Relaxed structures from a DFT study of these cases:
- an O vacancy with added 2 H near the interface of amorphous ZrO2 on amorphous Al2O3
- an O vacancy near the interface of amorphous ZrO2 on amorphous Al2O3

They can include metastable forms and reference structures, such as a clean host or a free molecule. Learned potentials proposed many of the starting structures, and made any amorphous part.

A periodic cell (Al52H2O157Zr40, charge +3, net moment 1 μB), relaxed in r2SCAN:
251
Lattice="11 0 0 0 11 0 0 0 23.5601" pbc="T T T"
O 0.723 4.506 0.113
Zr 0.026 6.541 0.162
Zr 1.133 9.462 0.305
Zr 4.625 2.213 0.421
O 2.335 0.127 0.533
O 9.622 3.073 0.515
O 3.825 5.36 0.519
O 6.992 7.206 0.492
Zr 8.132 1.769 0.804
O 9.939 8.2 0.985
Zr 7.956 8.877 1.035
Zr 4.445 9.978 1.069
O 1.424 7.622 1.427
O 8.559 10.902 1.41
O 7.454 4.946 1.543
O 4.33 7.725 1.455
O 0.865 1.909 1.642
O 6.261 9.786 1.789
Zr 5.403 5.715 1.889
O 4.319 1.006 1.995
O 5.012 3.603 2.035
Zr 0.025 3.771 2.134
O 10.202 5.761 2.071
O 0.625 9.94 2.276
O 6.971 1.576 2.585
O 3.235 9.789 2.737
Zr 2.051 0.57 2.755
Zr 10.651 8.179 2.916
O 1.674 4.264 3.035
O 8.495 8.933 3.093
Zr 8.376 5.328 3.306
Zr 2.98 7.834 3.255
O 3.966 6.061 3.383
O 6.702 6.656 3.363
Zr 7.467 10.753 3.434
Zr 5.215 2.276 3.58
O 9.567 3.585 3.599
O 1.184 7.091 3.922
O 3.31 1.539 4.125
O 9.098 0.724 4.225
O 7.034 3.922 4.205
O 9.432 6.959 4.326
O 6.065 9.541 4.44
O 1.019 0.708 4.514
Zr 2.78 4.795 4.566
O 4.507 3.781 4.733
Zr 7.492 7.91 4.855
O 10.938 9.038 4.852
Zr 8.405 2.514 5.033
O 6.541 1.436 5.177
O 3.434 8.227 5.237
Zr 10.421 10.827 5.529
O 1.831 3.303 5.679
Zr 0.094 7.123 5.741
O 8.497 9.62 5.672
O 7.54 6.008 5.768
Zr 2.409 1.35 5.994
Zr 5.935 4.668 5.975
O 1.677 5.813 6.014
Zr 4.821 9.403 6.096
O 4.26 0.37 6.27
O 10.095 2.017 6.305
O 10.203 5.375 6.423
O 4.229 5.786 6.402
O 6.484 8.292 6.641
O 7.744 3.495 6.721
O 1.412 10.806 6.841
O 4.944 3.154 7.195
Zr 0.685 4.105 7.159
O 1.043 8.012 7.338
Zr 5.878 1.348 7.391
Zr 2.932 6.868 7.433
Zr 8.461 5.337 7.599
Zr 7.907 9.533 7.623
O 10.005 10.409 7.58
O 7.881 0.765 7.653
O 8.966 7.557 7.893
O 3.732 8.692 7.944
O 1.442 2.315 7.977
O 6.406 5.248 8.029
O 5.871 10.311 7.992
Zr 9.636 1.593 8.27
O 9.982 3.787 8.447
O 1.548 5.505 8.438
Zr 0.781 9.767 8.418
O 3.878 0.926 8.831
Zr 5.126 4.079 9.02
O 6.134 2.277 9.323
O 4.053 6.037 9.406
Zr 4.316 10.031 9.417
O 0.028 0.667 9.594
O 8.547 5.627 9.641
O 3.204 3.589 9.662
O 8.473 9.514 9.659
Zr 2.193 1.684 9.767
O 2.205 10.312 9.908
Zr 9.386 7.52 9.954
O 8.996 2.182 10.14
O 0.175 8.566 10.075
O 5.813 8.457 10.17
Zr 2.176 5.241 10.297
O 0.847 3.725 10.647
Zr 9.598 4.121 10.615
O 5.561 10.84 10.93
Zr 4.699 7.082 11.011
O 5.536 4.051 11.112
O 10.595 6.093 11.096
Zr 5.605 1.849 11.28
Zr 7.26 9.713 11.252
Zr 10.078 0.943 11.498
O 3.646 1.674 11.486
O 3.647 8.901 11.505
O 8.414 7.923 11.672
Zr 1.399 9.082 11.664
O 1.231 1.427 11.817
O 8.039 0.513 11.957
H 4.21 9.511 12.009
O 3.046 6.011 12.132
O 8.249 4.436 12.163
O 6.216 6.505 12.211
O 10.174 2.83 12.315
Al 0.878 3.147 12.34
Al 6.542 4.747 12.324
O 10.809 10.113 12.318
H 1.537 5.282 12.754
Al 10.653 6.446 12.83
Al 2.701 1.287 12.961
O 1.051 7.545 13.03
O 6.316 2.158 13.131
O 0.703 4.916 13.134
Al 7.518 7.38 13.172
O 6.873 9.124 13.192
O 2.053 10.473 13.355
O 2.188 3.012 13.54
Al 7.981 1.42 13.6
O 9.077 6.354 13.698
O 9.755 0.806 13.821
Al 2.809 6.675 13.843
O 4.135 0.671 13.924
O 6.65 4.734 14.076
Al 0.247 10.731 14.069
Al 8.41 4.601 14.187
O 3.511 8.269 14.168
O 8.6 2.871 14.508
Al 3.465 10.047 14.49
O 4.404 5.995 14.596
Al 5.496 1.461 14.749
O 7.017 0.465 14.776
Al 1.567 4.056 14.943
O 6.764 7.375 14.936
Al 6.837 9.711 14.876
O 0.843 1.243 15.025
Al 10.189 2.17 15.064
O 1.987 5.813 15.234
Al 4.906 7.639 15.22
Al 5.415 4.756 15.303
O 10.816 3.907 15.392
O 5.141 9.536 15.444
O 10.79 9.684 15.396
O 5.13 3.031 15.522
O 8.227 9.199 15.834
O 8.425 5.264 15.978
O 2.869 10.679 16.003
Al 8.208 7.346 16.114
O 2.345 3.131 16.222
Al 2.116 1.28 16.276
O 9.992 7.115 16.374
O 9.643 1.256 16.486
Al 9.304 10.454 16.542
Al 10.224 5.226 16.609
O 5.157 0.889 16.747
Al 0.057 8.497 16.69
O 4.352 7.432 16.882
Al 2.229 6.252 17.009
O 5.859 4.955 17.069
Al 4.333 10.337 17.106
Al 5.449 2.531 17.237
O 1.633 7.937 17.328
O 7.204 2.859 17.5
Al 7.638 4.664 17.505
O 0.696 5.508 17.536
Al 8.498 1.698 17.728
O 7.37 7.21 17.694
O 7.99 0.022 17.784
O 10.332 9.73 17.814
O 2.475 1.5 17.967
Al 2.535 3.351 18.001
Al 5.642 7.721 18.032
O 9.549 4.349 18.069
O 3.184 5.176 18.054
O 5.602 9.493 18.155
O 3.058 10.079 18.43
O 4.391 3.145 18.556
Al 4.891 5.021 18.628
Al 2.166 8.67 18.866
Al 7 10.211 18.946
O 1.141 3.549 19.125
Al 0.129 5.062 19.232
O 7.608 5.116 19.248
O 9.109 2.059 19.309
O 5.325 6.632 19.36
Al 10.684 10.381 19.427
Al 2.656 0.496 19.495
Al 8.038 6.932 19.453
O 9.777 6.807 19.631
O 7.706 8.808 19.712
O 0.836 0.633 19.769
Al 8.798 3.83 19.77
O 0.688 8.984 19.81
O 6.679 0.439 20.246
O 1.13 6.22 20.205
O 3.042 7.917 20.178
Al 0.959 2.322 20.391
O 5.306 4.437 20.403
O 2.721 2.021 20.471
Al 3.952 3.225 20.602
Al 0.024 7.553 20.592
O 9.414 10.774 20.559
Al 8.249 1.283 20.708
O 10.245 4.218 20.723
O 3.709 10.649 20.808
Al 2.688 6.312 21.03
O 7.821 3.036 21.052
Al 5.742 6.059 21.136
O 7.3 6.924 21.184
Al 5.268 0.278 21.449
O 2.966 4.537 21.368
Al 7.238 8.656 21.409
Al 3.957 8.895 21.372
O 5.044 2.218 21.602
O 5.661 9.36 21.638
Al 6.367 3.433 21.853
O 4.369 6.944 21.913
O 0.421 2.402 22.097
O 0.095 8.074 22.296
Al 9.493 10.61 22.318
O 8.433 0.998 22.481
Al 10.324 3.844 22.543
O 6.364 5.043 22.556
O 8.361 9.282 22.595
O 2.009 6.391 22.739
O 9.398 5.492 22.919
O 0.045 10.945 23.04
Al 2.494 4.536 23.135
O 3.148 8.884 23.058
O 5.111 0.318 23.233
O 2.753 2.761 23.439
Al 1.263 1.515 23.465
O 6.564 2.686 23.514
Al 7.722 5.702 23.466
Al 3.493 7.084 23.542

A periodic cell (Al52H2O157Zr40), relaxed in r2SCAN:
251
Lattice="11 0 0 0 11 0 0 0 23.5601" pbc="T T T"
O 0.709 4.499 0.132
Al 3.277 7.124 0.09
Zr 0.029 6.554 0.15
Zr 4.62 2.227 0.411
Zr 1.119 9.447 0.402
O 9.61 3.088 0.507
O 3.724 5.391 0.536
O 7.112 7.261 0.48
O 2.314 0.129 0.593
Zr 8.144 1.762 0.822
O 10.133 8.272 1.06
Zr 8.074 8.91 1.063
Zr 4.49 9.956 1.066
O 1.694 7.532 1.259
O 4.39 7.747 1.419
O 8.626 10.911 1.393
O 0.84 1.914 1.65
O 7.44 4.971 1.584
O 6.33 9.805 1.755
Zr 5.347 5.748 1.867
O 4.347 1.036 1.987
O 5 3.625 1.972
Zr 0.009 3.782 2.144
O 10.233 5.853 2.118
O 0.77 9.781 2.416
O 6.975 1.574 2.575
O 3.347 9.836 2.747
Zr 2.072 0.565 2.768
O 1.629 4.277 3.052
Zr 10.669 7.982 3.088
O 8.497 8.903 3.111
O 6.645 6.681 3.343
Zr 3.012 7.882 3.277
Zr 8.289 5.312 3.401
O 3.952 6.091 3.361
O 9.486 3.565 3.539
Zr 7.419 10.733 3.471
Zr 5.181 2.327 3.554
O 1.308 7 3.881
O 9.109 0.699 4.105
O 3.285 1.561 4.103
O 6.921 3.863 4.159
O 9.378 6.932 4.394
O 6.004 9.495 4.424
O 0.972 0.755 4.47
O 4.373 3.833 4.647
Zr 2.628 4.961 4.619
Zr 7.436 7.901 4.853
Zr 8.361 2.439 4.96
O 10.894 8.9 4.993
O 6.52 1.34 5.098
O 3.413 8.297 5.259
Zr 10.403 10.811 5.474
O 7.497 5.912 5.638
O 8.408 9.709 5.586
O 1.781 3.422 5.671
Zr 5.824 4.647 5.903
Zr 2.344 1.454 5.971
Zr 4.791 9.47 6.134
O 9.946 1.858 6.235
O 10.103 5.155 6.226
O 1.539 5.924 6.211
Zr 10.803 7.13 6.184
O 4.18 0.43 6.257
O 4.177 5.86 6.251
O 6.493 8.277 6.641
O 7.608 3.389 6.652
O 1.338 10.882 6.771
O 4.82 3.208 7.152
Zr 0.686 4.22 7.287
Zr 5.785 1.405 7.413
Zr 2.999 6.941 7.402
Zr 8.436 5.166 7.492
O 1.133 8.115 7.459
O 9.949 10.39 7.527
O 9.232 7.387 7.582
Zr 7.84 9.63 7.56
O 7.793 0.755 7.708
O 1.474 2.331 7.921
O 6.35 5.281 7.896
O 5.842 10.333 7.896
O 3.792 8.763 7.996
Zr 9.563 1.566 8.247
O 9.847 3.644 8.339
Zr 0.767 9.883 8.403
O 0.287 5.766 8.746
O 3.971 0.963 8.83
Zr 5.037 4.217 8.98
O 6.161 2.454 9.197
O 4.029 6.109 9.436
O 0.012 0.696 9.519
O 8.479 5.555 9.527
O 8.455 9.258 9.476
Zr 4.359 10.041 9.534
Zr 2.257 1.762 9.728
O 3.175 3.605 9.673
Zr 9.501 7.342 9.847
Zr 1.923 5.306 9.895
H 1.219 7.63 9.923
O 2.201 10.392 9.871
O 0.104 8.67 10.034
O 8.948 2.141 10.14
O 5.842 8.488 10.204
O 2.063 7.346 10.396
O 0.773 3.71 10.542
Zr 9.587 4.095 10.551
O 5.909 10.972 10.634
Zr 5.708 1.903 11.104
O 5.547 4.083 11.059
Zr 4.566 7.219 11.078
O 10.469 6.024 11.182
Zr 7.376 9.623 11.163
Zr 10.213 0.946 11.446
O 3.791 1.616 11.414
O 3.704 9.054 11.395
O 8.462 7.826 11.563
Zr 1.611 9.131 11.598
O 1.356 1.513 11.712
O 8.269 0.351 11.966
O 8.239 4.424 12.134
O 6.189 6.542 12.217
O 10.227 2.783 12.271
Al 0.936 3.283 12.306
Al 6.532 4.8 12.276
O 0.016 10.218 12.27
Al 2.808 1.299 12.869
Al 10.676 6.248 12.893
O 6.518 2.128 12.958
Al 7.576 7.358 13.095
O 0.723 7.692 13.096
O 7.009 9.112 13.146
O 0.657 4.822 13.254
O 2.193 10.529 13.339
Al 8.152 1.332 13.539
O 2.235 2.937 13.533
O 9.043 6.305 13.723
O 4.288 0.69 13.827
Al 3.067 6.509 13.763
O 9.849 0.733 13.919
H 0.485 8.26 13.906
O 6.634 4.618 14.049
Al 8.41 4.542 14.127
Al 0.39 10.724 14.051
O 3.568 8.239 14.237
Al 5.671 1.552 14.426
Al 3.62 10.059 14.441
O 8.671 2.824 14.474
O 7.066 0.462 14.742
O 4.523 5.92 14.725
Al 1.54 4.123 14.825
Al 6.907 9.675 14.82
O 6.818 7.415 14.93
O 0.86 1.165 15.147
Al 10.241 2.125 15.121
O 0.223 9.306 15.065
O 2.061 5.843 15.21
Al 4.957 7.621 15.255
Al 5.477 4.623 15.357
O 10.853 3.826 15.514
O 5.246 9.542 15.474
O 5.268 2.829 15.603
O 8.32 9.225 15.822
O 8.428 5.22 15.986
O 3.111 10.832 15.956
Al 8.241 7.301 16.089
Al 2.225 1.355 16.237
O 2.406 3.204 16.16
O 10.011 7.087 16.374
O 9.58 1.249 16.534
Al 10.251 5.184 16.611
Al 0.125 8.465 16.581
Al 9.136 10.508 16.692
O 4.354 7.407 16.898
Al 2.28 6.252 16.964
O 5.876 4.923 17.099
Al 4.373 10.315 17.19
O 1.649 7.907 17.329
Al 5.502 2.419 17.376
O 5.307 0.749 17.511
Al 7.658 4.689 17.541
O 0.737 5.488 17.517
O 7.236 2.885 17.596
O 10.432 9.794 17.646
O 7.387 7.186 17.684
Al 8.518 1.742 17.817
O 7.993 0.048 17.934
O 2.502 1.561 17.942
Al 2.53 3.405 17.958
Al 5.645 7.646 18.041
O 9.576 4.375 18.115
O 3.201 5.192 18.068
O 5.555 9.367 18.236
O 2.984 10.074 18.383
O 4.396 3.182 18.606
Al 4.9 4.998 18.656
Al 2.151 8.647 18.855
Al 6.861 10.251 18.989
O 1.157 3.544 19.134
Al 0.159 5.055 19.211
O 7.62 5.138 19.278
Al 2.688 0.506 19.443
O 9.166 2.095 19.374
O 5.324 6.597 19.387
Al 10.704 10.39 19.353
Al 8.016 6.964 19.477
O 9.745 6.854 19.647
O 0.857 0.634 19.713
O 7.662 8.842 19.727
Al 8.813 3.874 19.817
O 0.653 8.977 19.758
O 1.138 6.249 20.143
O 3.039 7.932 20.173
O 6.693 0.449 20.329
Al 0.983 2.301 20.384
O 2.734 1.992 20.481
O 5.338 4.434 20.463
O 9.458 10.777 20.525
Al 3.96 3.212 20.583
Al 0.018 7.558 20.582
Al 8.272 1.293 20.74
O 10.264 4.272 20.749
O 3.744 10.63 20.757
Al 2.692 6.313 21.005
O 7.828 3.057 21.077
Al 5.711 6.077 21.201
O 7.272 6.937 21.197
O 2.965 4.523 21.334
Al 7.245 8.67 21.443
Al 3.955 8.875 21.396
Al 5.254 0.285 21.466
O 5.041 2.224 21.609
O 5.659 9.355 21.694
Al 6.361 3.456 21.866
O 4.311 6.947 21.942
O 0.419 2.398 22.085
O 0.062 8.069 22.283
Al 9.549 10.604 22.283
O 8.502 0.999 22.484
Al 10.33 3.846 22.552
O 6.35 5.062 22.624
O 1.935 6.343 22.648
O 8.423 9.283 22.586
O 9.399 5.497 22.945
O 3.109 8.918 23.05
O 0.082 10.937 23.043
Al 2.469 4.532 23.105
O 5.083 0.326 23.233
O 2.737 2.755 23.423
Al 1.251 1.505 23.479
O 6.579 2.663 23.501
Al 7.735 5.706 23.522

A periodic cell (Al52H2O157Zr40), relaxed in r2SCAN:
251
Lattice="11 0 0 0 11 0 0 0 23.5601" pbc="T T T"
O 0.712 4.496 0.141
Al 3.278 7.125 0.076
Zr 0.026 6.545 0.167
Zr 4.621 2.233 0.415
Zr 1.106 9.445 0.389
O 9.606 3.081 0.51
O 3.727 5.393 0.525
O 7.1 7.226 0.522
O 2.303 0.129 0.578
Zr 8.126 1.772 0.827
Zr 8.04 8.899 1.05
Zr 4.477 9.966 1.046
O 10.109 8.275 1.054
O 1.686 7.531 1.251
O 4.378 7.754 1.407
O 8.612 10.916 1.384
O 7.425 4.946 1.607
O 0.846 1.928 1.653
O 6.316 9.811 1.737
Zr 5.328 5.765 1.88
O 4.332 1.048 1.986
O 4.981 3.639 1.986
O 10.221 5.853 2.115
Zr 10.992 3.79 2.167
O 0.765 9.776 2.406
O 6.946 1.584 2.569
O 3.334 9.849 2.72
Zr 2.064 0.572 2.762
O 1.595 4.292 3.09
Zr 10.632 8.008 3.078
O 8.476 8.909 3.103
Zr 2.969 7.901 3.253
Zr 8.251 5.303 3.427
O 3.913 6.109 3.359
O 6.613 6.682 3.354
Zr 7.407 10.749 3.458
Zr 5.163 2.354 3.569
O 9.459 3.571 3.558
O 1.263 7.019 3.892
O 9.086 0.723 4.116
O 3.265 1.579 4.099
O 6.885 3.874 4.191
O 9.347 6.933 4.393
O 5.998 9.511 4.4
O 0.954 0.763 4.464
O 4.34 3.859 4.672
Zr 2.606 4.998 4.652
Zr 7.404 7.919 4.847
Zr 8.324 2.455 4.996
O 10.841 8.929 4.967
O 6.502 1.347 5.103
O 3.377 8.374 5.198
Zr 10.376 10.835 5.48
O 8.384 9.725 5.593
O 1.77 3.443 5.7
O 7.466 5.927 5.653
Zr 5.747 4.716 5.945
Zr 2.317 1.477 5.96
Zr 10.745 7.133 6.136
Zr 4.762 9.5 6.106
O 10.072 5.136 6.24
O 1.484 5.944 6.231
O 4.147 0.466 6.266
O 9.923 1.873 6.268
O 4.115 5.928 6.282
O 6.467 8.298 6.628
O 7.583 3.405 6.686
O 1.298 10.915 6.78
O 4.818 3.247 7.192
Zr 0.647 4.22 7.321
Zr 5.75 1.427 7.437
O 1.024 8.181 7.386
Zr 8.402 5.172 7.5
Zr 2.847 7.022 7.451
O 9.905 10.419 7.538
O 9.219 7.369 7.587
Zr 7.801 9.649 7.557
O 7.761 0.776 7.736
O 6.329 5.325 7.926
O 3.801 8.799 7.915
O 5.823 10.348 7.891
O 1.459 2.343 7.956
Zr 9.523 1.576 8.281
O 9.819 3.643 8.364
Zr 0.716 9.93 8.404
O 0.343 5.69 8.771
O 3.981 0.962 8.857
Zr 5.083 4.228 9.053
O 6.164 2.442 9.232
O 8.488 5.562 9.546
H 1.277 7.647 9.525
O 8.428 9.247 9.476
Zr 4.33 10.007 9.524
O 10.964 0.688 9.556
Zr 2.261 1.754 9.743
O 3.212 3.585 9.695
O 2.223 7.424 9.672
O 4.184 5.998 9.8
Zr 9.48 7.358 9.847
O 2.177 10.422 9.836
Zr 2.06 5.32 9.934
O 0.105 8.652 10.054
O 8.973 2.181 10.208
O 5.811 8.495 10.237
O 0.822 3.737 10.556
Zr 9.652 4.139 10.555
O 5.893 10.947 10.633
Zr 5.688 1.868 11.129
O 5.608 4.006 11.132
O 10.475 6.074 11.195
Zr 7.369 9.632 11.173
Zr 4.63 7.237 11.252
O 3.77 1.586 11.442
O 3.622 9.058 11.39
Zr 10.209 1.003 11.501
O 8.449 7.825 11.574
Zr 1.543 9.109 11.557
O 1.344 1.515 11.745
O 8.252 0.354 11.982
O 8.307 4.454 12.178
O 10.287 2.87 12.325
Al 0.993 3.34 12.303
Al 6.591 4.74 12.322
O 6.212 6.485 12.32
O 10.992 10.201 12.283
Al 2.776 1.285 12.896
Al 10.691 6.34 12.895
O 6.508 2.104 12.993
Al 7.6 7.351 13.119
O 0.909 7.646 13.056
O 6.981 9.083 13.157
O 0.782 4.951 13.252
O 2.152 10.481 13.387
O 2.292 2.993 13.511
Al 2.458 6.797 13.484
Al 8.135 1.32 13.569
O 4.264 0.66 13.832
O 9.08 6.348 13.759
O 9.864 0.777 13.865
Al 8.487 4.532 14.138
O 6.707 4.564 14.088
Al 0.359 10.706 14.06
O 3.529 8.164 14.185
Al 5.663 1.487 14.431
Al 3.606 10.024 14.436
O 8.678 2.806 14.506
O 7.059 0.417 14.751
Al 1.589 4.132 14.814
O 4.592 5.715 14.793
Al 6.887 9.636 14.843
O 6.773 7.344 14.931
O 0.93 1.23 15.04
Al 10.284 2.144 15.08
H 3.633 5.622 15.058
O 2.19 5.87 15.196
Al 4.921 7.546 15.188
O 10.88 3.874 15.45
Al 5.637 4.466 15.433
O 5.196 9.476 15.424
O 10.861 9.669 15.402
O 5.317 2.713 15.675
O 8.275 9.16 15.831
O 8.467 5.199 15.99
O 3.126 10.826 15.963
O 2.437 3.217 16.149
Al 8.241 7.286 16.077
Al 2.236 1.363 16.212
O 10.029 7.079 16.372
O 9.729 1.232 16.513
Al 9.355 10.426 16.547
Al 10.293 5.202 16.602
Al 0.087 8.468 16.687
O 4.294 7.295 16.838
Al 2.368 6.3 17.011
O 5.941 4.862 17.141
Al 4.348 10.293 17.214
O 1.656 7.936 17.344
Al 5.588 2.328 17.454
O 0.8 5.503 17.483
O 5.391 0.647 17.639
O 7.319 2.838 17.594
Al 7.728 4.667 17.566
O 7.382 7.123 17.662
O 8.065 0.001 17.795
Al 8.61 1.666 17.773
O 10.37 9.688 17.821
O 2.532 1.554 17.918
Al 2.566 3.393 17.954
Al 5.627 7.564 17.981
O 9.639 4.394 18.115
O 3.247 5.153 18.075
O 5.536 9.278 18.148
O 2.969 10.078 18.391
O 4.445 3.13 18.615
Al 4.945 4.939 18.681
Al 6.834 10.291 18.822
Al 2.138 8.664 18.896
O 1.178 3.539 19.107
Al 0.193 5.051 19.188
O 7.668 5.122 19.295
Al 2.677 0.513 19.449
O 9.198 2.067 19.357
O 5.326 6.561 19.36
Al 10.692 10.374 19.43
Al 8.024 6.988 19.454
O 9.755 6.89 19.639
O 7.636 8.88 19.642
O 0.848 0.646 19.703
Al 8.85 3.845 19.819
O 0.699 8.999 19.864
O 1.155 6.257 20.122
O 3.076 7.917 20.151
O 6.697 0.432 20.261
Al 0.967 2.315 20.379
O 2.724 2.001 20.473
O 5.348 4.425 20.47
Al 3.966 3.2 20.6
Al 0.023 7.551 20.605
O 9.451 10.78 20.582
Al 8.266 1.267 20.718
O 10.303 4.255 20.744
O 3.741 10.636 20.745
Al 2.711 6.308 20.998
O 7.843 3.035 21.058
Al 5.735 6.087 21.191
O 7.266 6.99 21.154
O 2.97 4.519 21.329
Al 5.27 0.281 21.441
Al 7.245 8.73 21.358
Al 3.962 8.879 21.386
O 5.063 2.212 21.592
O 5.656 9.373 21.684
Al 6.381 3.454 21.854
O 4.324 6.944 21.934
O 0.418 2.391 22.089
O 0.055 8.053 22.306
Al 9.504 10.621 22.34
O 8.434 1.001 22.488
Al 10.337 3.842 22.561
O 6.398 5.07 22.589
O 1.936 6.339 22.636
O 8.389 9.277 22.579
O 9.399 5.485 22.945
O 3.1 8.916 23.03
Al 2.469 4.533 23.102
O 0.049 10.944 23.072
O 5.077 0.337 23.219
O 2.741 2.757 23.413
Al 1.247 1.511 23.484
O 6.568 2.693 23.504
Al 7.743 5.681 23.554
